DFT results

VPt2S4Te2 (C2/m, monoclinic), two-dimensional (2D) nanosheet, 2-layer
functional: r²SCAN
remark: doubtful
spin polarisation near the Fermi level: 68.47 %